Calculated properties

Calculations on Al on C's site in 4H-SiC (space group P63mc) (on the quasi-cubic site of C, net spin 2 μB at charge +3 and 1 μB at charge +2) with r²SCAN (remark: the spin is unsure; the same atoms are lower as another defect; such energies were too low in their lab check) yield a vertical emission energy if radiative (electron capture at charge +3) of 1.85 eV and a vertical photoionization energy (hole release from charge +3) of 0.75 eV. Calculations on gaseous VCl3(NMe2) (name: trichloro(dimethylamido)vanadium) with G0W0@ωB97X-D3(BJ)//ωB97X-D3(BJ) (remark: not checked against measurements) yield a binding energy of occupied level 19 (counted from the highest, with levels of like energy grouped) of 21.1 eV, a binding energy of occupied level 20 (counted from the highest, with levels of like energy grouped) of 24.0 eV, a binding energy of occupied level 21 (counted from the highest, with levels of like energy grouped) of 24.4 eV and a binding energy of occupied level 22 (counted from the highest, with levels of like energy grouped) of 28.6 eV. With r²SCAN+rVV10, we obtain for a C atom (bonded to 2 H, C and Al; one of 3 alike) of intact adsorbed AlEt3 on dehydrated a-SiO2 surface carrying free OH groups (1.4 per nm²) alongside strained, exposed Si atoms (adsorption density 0.69 nm⁻²) (remark: one small patch, and a learned potential made the glass; the surface is metastable, as it has a lower form; at best metastable, as a reacted form is lower) a bond length C-H of 1.10 Å, a bond length C-C of 1.54 Å, a bond length C-Al of 1.98 Å and a height above the adsorbate-free surface's top heavy atom of -0.1 Å. With GGA-PBEsol, we obtain for Ti at the coincidence interface of Ir(111) with Ti(0001) (1 solute per 1.02 nm², 16:13 surface unit cell match, twist angle 13.9°, Ti strain 2.7% and 2.7%) (remark: the same calculation in r2SCAN missed its lab check; an idealized interface, with no sites tried inside the Ti; the interface's composition is only metastable; the conductor would break within itself first) a Rice-Wang change in the work of separation per solute atom (negative if embrittling) (solute on the Ti fracture surface) of 3.43 eV.